Simulation summary

1. the intermediate in the aqueous cleavage of the Si-O bond of SiF2-O in the ring SiF2O(SiH2O) (a cluster model of strained SiO2) by F⁻, 3 further explicit waters, etchant at 1 mol/L, associative path; at this point: adduct: ωB97M-V/SMD//B3LYP-D4 bond order (Wiberg) of the Si–O linkage to the departing fragment 0.48, intrinsic atomic orbital partial charge on the central silicon atom 2.01 e, IAO partial charge of the leaving oxygen atom -1.02 e
2. the third transition state in the aqueous cleavage of the Si-O bond of Si(NHSiH3)2(OH)-OSiH3 (a cluster model of silicon oxynitride) by H3PO4, 3 further explicit waters, etchant at 1 mol/L, associative path; at this point: Si-O forms: ωB97M-V/SMD//B3LYP-D4 bond order (Wiberg) of the Si–O linkage to the departing fragment 0.67, intrinsic atomic orbital partial charge on the central silicon atom 1.80 e, IAO partial charge of the leaving oxygen atom -1.02 e, WBI of the forming Si–O bond 0.06
3. fourth transition state in the aqueous cleavage of the Si-O bond of SiF3-OSi(OH)F2 (a cluster model of SiO2) by HF, 3 further explicit waters, etchant at 1 mol/L, associative path; at this point: Si-O breaks and H transfer: ωB97M-V/SMD//B3LYP-D4 bond order (Wiberg) of the Si–O linkage to the departing fragment 0.10, intrinsic atomic orbital partial charge on the central silicon atom 2.04 e, IAO partial charge of the leaving oxygen atom -0.89 e
4. SiO2 model cluster Si(OH)F2-OSiH3 at the third transition state of its silicon–oxygen bond cleavage by HF in aqueous medium, 3 further explicit waters, etchant at 1 mol/L, associative path; at this point: Si-O breaks: ωB97M-V/SMD//B3LYP-D4 bond order (Wiberg) of the Si–O linkage to the departing fragment 0.14, intrinsic atomic orbital partial charge on the central silicon atom 2.08 e, IAO partial charge of the leaving oxygen atom -0.89 e
5. first transition state for Si-O bond cleavage by F⁻ in the SiO2 cluster model Si(OH)3-OSiH3 in water, 6 further explicit waters, etchant at 1 mol/L, associative path; at this point: Si-F forms: ωB97M-V/SMD//B3LYP-D4 bond order (Wiberg) of the Si–O linkage to the departing fragment 0.65, intrinsic atomic orbital partial charge on the central silicon atom 1.91 e, IAO partial charge of the leaving oxygen atom -1.03 e, WBI of the forming Si–F bond 0.19
6. first intermediate in the aqueous cleavage of the Si-O bond of Si(OH)3-OSi(OH)3 (a cluster model of SiO2) by acetic acid, 3 further explicit waters, etchant at 1 mol/L, associative path; at this point: adduct: ωB97M-V/SMD//B3LYP-D4 bond order (Wiberg) of the Si–O linkage to the departing fragment 0.65, intrinsic atomic orbital partial charge on the central silicon atom 1.87 e, IAO partial charge of the leaving oxygen atom -1.02 e
7. first transition state in the aqueous cleavage of the Si-O bond of SiF3-OPO(OH)2 (a cluster model of phosphosilicate glass) by water, 3 further explicit waters, in pure water, associative path; at this point: Si-O forms: ωB97M-V/SMD//B3LYP-D4 bond order (Wiberg) of the Si–O linkage to the departing fragment 0.72, intrinsic atomic orbital partial charge on the central silicon atom 2.10 e, IAO partial charge of the leaving oxygen atom -0.98 e, WBI of the forming Si–O bond 0.19
8. the second transition state in the aqueous cleavage of the Si-O bond of Si(OSiH3)2F-OSiH3 (a cluster model of SiO2) by HF with acetic acid, 3 further explicit waters, etchant at 1 mol/L, its parts already together, associative path; at this point: H transfer: ωB97M-V/SMD//B3LYP-D4 bond order (Wiberg) of the Si–O linkage to the departing fragment 0.44, intrinsic atomic orbital partial charge on the central silicon atom 1.96 e, IAO partial charge of the leaving oxygen atom -0.90 e
9. the intermediate in the aqueous cleavage of the Si-O bond of Si(OCH3)2(CH2CH2CH3)-OCH3 by acid hydrolysis with H3O⁺, 3 further explicit waters, etchant at 1 mol/L, associative path; at this point: adduct: ωB97M-V/SMD//B3LYP-D4 bond order (Wiberg) of the Si–O linkage to the departing fragment 0.24, intrinsic atomic orbital partial charge on the central silicon atom 1.77 e, IAO partial charge of the leaving oxygen atom -0.56 e
10. third transition state for cleavage of the Si–O bond in the SiO2 cluster model Si(OSiH3)2F-OSiH3 by NH2O⁻ in aqueous solution, 3 further explicit waters, etchant at 1 mol/L, associative path; at this point: Si-O breaks: ωB97M-V/SMD//B3LYP-D4 bond order (Wiberg) of the Si–O linkage to the departing fragment 0.10, intrinsic atomic orbital partial charge on the central silicon atom 1.87 e, IAO partial charge of the leaving oxygen atom -1.02 e
11. third intermediate in the aqueous cleavage of the Si-O bond of SiF3-OSi(OH)3 (a cluster model of SiO2) by HF with HCl, 3 further explicit waters, etchant at 1 mol/L, its parts already together, associative path; at this point: adduct: ωB97M-V/SMD//B3LYP-D4 bond order (Wiberg) of the Si–O linkage to the departing fragment 0.32, intrinsic atomic orbital partial charge on the central silicon atom 2.01 e, IAO partial charge of the leaving oxygen atom -0.83 e
12. the first transition state in the aqueous cleavage of the Si-O bond of Si(OH)3-OSi(OH)3 (a cluster model of SiO2) by water (helped by ethylenediamine), 3 further explicit waters, etchant at 1 mol/L, associative path; at this point: Si-O forms and H transfer: ωB97M-V/SMD//B3LYP-D4 bond order (Wiberg) of the Si–O linkage to the departing fragment 0.68, intrinsic atomic orbital partial charge on the central silicon atom 1.89 e, IAO partial charge of the leaving oxygen atom -1.03 e, WBI of the forming Si–O bond 0.29
13. the intermediate in the aqueous cleavage of the Si-O bond of Si(OH)3-OSi(OH)3 (a cluster model of SiO2) by water (helped by ethylenediamine), 3 further explicit waters, etchant at 1 mol/L, associative path; at this point: adduct: ωB97M-V/SMD//B3LYP-D4 bond order (Wiberg) of the Si–O linkage to the departing fragment 0.65, intrinsic atomic orbital partial charge on the central silicon atom 1.86 e, IAO partial charge of the leaving oxygen atom -1.04 e
14. transition state in the aqueous cleavage of the Si-O bond of Si(CH3)3-OSiH3 (a cluster model of a low-k organosilicate) by water (helped by NH4⁺), 3 further explicit waters, etchant at 1 mol/L, direct path with no adduct; at this point: Si-O forms, Si-O breaks and H transfer: ωB97M-V/SMD//B3LYP-D4 bond order (Wiberg) of the Si–O linkage to the departing fragment 0.21, intrinsic atomic orbital partial charge on the central silicon atom 1.51 e, IAO partial charge of the leaving oxygen atom -0.90 e, WBI of the forming Si–O bond 0.45
15. Si(OSiH3)2Cl-OSiH3 cluster model of SiO2 at the second transition state of silicon–oxygen bond scission by OH⁻ in aqueous medium, 3 further explicit waters, etchant at 1 mol/L, associative path; at this point: Si-O breaks and H transfer: ωB97M-V/SMD//B3LYP-D4 bond order (Wiberg) of the Si–O linkage to the departing fragment 0.18, intrinsic atomic orbital partial charge on the central silicon atom 1.73 e, IAO partial charge of the leaving oxygen atom -1.05 e
16. third transition state in the aqueous cleavage of the Si-O bond of Si(OH)2-O in the ring Si(OH)2O(Si(OH)2O)3 (a cluster model of SiO2) by acid hydrolysis with H3O⁺, 3 further explicit waters, etchant at 1 mol/L, associative path; at this point: Si-O breaks and H transfer: ωB97M-V/SMD//B3LYP-D4 bond order (Wiberg) of the Si–O linkage to the departing fragment 0.22, intrinsic atomic orbital partial charge on the central silicon atom 1.93 e, IAO partial charge of the leaving oxygen atom -0.86 e
17. second transition state in the aqueous cleavage of the Si-O bond of Si(OH)3-OB(OH)3⁻ (a cluster model of borosilicate glass) by water (helped by H3PO4), 3 further explicit waters, etchant at 1 mol/L, associative path; at this point: 2 H transfers: ωB97M-V/SMD//B3LYP-D4 bond order (Wiberg) of the Si–O linkage to the departing fragment 0.35, intrinsic atomic orbital partial charge on the central silicon atom 1.87 e, IAO partial charge of the leaving oxygen atom -0.74 e
18. second transition state in the aqueous cleavage of the Si-O bond of Si(OH)3-OSO2OH (a cluster model of SiO2 in sulfuric acid) by H3PO4, 3 further explicit waters, etchant at 1 mol/L, associative path; at this point: Si-O breaks and H transfer: ωB97M-V/SMD//B3LYP-D4 bond order (Wiberg) of the Si–O linkage to the departing fragment 0.40, intrinsic atomic orbital partial charge on the central silicon atom 1.90 e, IAO partial charge of the leaving oxygen atom -0.94 e
19. the first transition state in the aqueous cleavage of the Si-O bond of SiF3-OSi(OSiH3)3 (a cluster model of SiO2) by water, 3 further explicit waters, in pure water, associative path; at this point: Si-O forms: ωB97M-V/SMD//B3LYP-D4 bond order (Wiberg) of the Si–O linkage to the departing fragment 0.75, intrinsic atomic orbital partial charge on the central silicon atom 2.08 e, IAO partial charge of the leaving oxygen atom -1.01 e, WBI of the forming Si–O bond 0.21
20. second transition state in the aqueous cleavage of the Si-O bond of Si(CH3)(OH)2-OSiH3 (a cluster model of a low-k organosilicate) by HO2⁻ (keeping its O-O bond), 3 further explicit waters, etchant at 1 mol/L, associative path; at this point: Si-O breaks: ωB97M-V/SMD//B3LYP-D4 bond order (Wiberg) of the Si–O linkage to the departing fragment 0.22, intrinsic atomic orbital partial charge on the central silicon atom 1.77 e, IAO partial charge of the leaving oxygen atom -1.02 e
21. the second transition state in the aqueous cleavage of the Si-O bond of Si(OH)3-OSi(OH)F2 (a cluster model of SiO2) by HF with H3O⁺, 3 further explicit waters, etchant at 1 mol/L, its parts already together, associative path; at this point: H transfer: ωB97M-V/SMD//B3LYP-D4 bond order (Wiberg) of the Si–O linkage to the departing fragment 0.55, intrinsic atomic orbital partial charge on the central silicon atom 1.95 e, IAO partial charge of the leaving oxygen atom -1.04 e
22. the intermediate in the aqueous cleavage of the Si-O bond of Si(CH3)(OH)2-OSiH3 (a cluster model of a low-k organosilicate) by water (helped by NH3), 3 further explicit waters, etchant at 1 mol/L, associative path; at this point: adduct: ωB97M-V/SMD//B3LYP-D4 bond order (Wiberg) of the Si–O linkage to the departing fragment 0.46, intrinsic atomic orbital partial charge on the central silicon atom 1.76 e, IAO partial charge of the leaving oxygen atom -1.02 e
23. second transition state in the aqueous cleavage of the Si-O bond of Si(OH)3-OGe(OH)3 (a cluster model of SiGe's oxide) by acid hydrolysis with H3O⁺, 3 further explicit waters, etchant at 1 mol/L, associative path; at this point: H transfer: ωB97M-V/SMD//B3LYP-D4 bond order (Wiberg) of the Si–O linkage to the departing fragment 0.38, intrinsic atomic orbital partial charge on the central silicon atom 1.90 e, IAO partial charge of the leaving oxygen atom -0.81 e
24. transition state in the aqueous cleavage of the Si-O bond of Si(CH3)3-OSi(OH)3 (a cluster model of a silylated oxide or low-k film) by acid hydrolysis with H3O⁺, 3 further explicit waters, etchant at 1 mol/L, direct path with no adduct; at this point: Si-O forms, Si-O breaks and H transfer: ωB97M-V/SMD//B3LYP-D4 bond order (Wiberg) of the Si–O linkage to the departing fragment 0.43, intrinsic atomic orbital partial charge on the central silicon atom 1.51 e, IAO partial charge of the leaving oxygen atom -0.85 e, WBI of the forming Si–O bond 0.18